Simulation summary

r2SCAN predicts that Y4MgCu5 (space group P4/mmm) has a reflectance (450 nm) of 41 %, a reflectance (550 nm) of 50 %, a reflectance (633 nm) of 57 % and a reflectance (650 nm) of 58 %.